First-principles data

Ge₃Si₂C [I4̄m2, no. 119] was studied in HSE (remark: doubtful), where its computed direct band gap equals 0.208 eV.